r2SCAN+U run on monoclinic PtFeKO4 (P2/c, #13) finished: V/N = 14.7 Å^3/atom
r2SCAN, of the electrons alone, at long wavelengths run on orthorhombic Ta3La2O8S2 (Pnnm, #58) finished: optical birefringence = 0.269, optical refractive index = 2.391